With DFT-r2SCAN, we obtain for Zn$_2$Ge$_3$P$_4$ (I4$_1$/amd) a magnetization M of 0.00 μ_B/atom.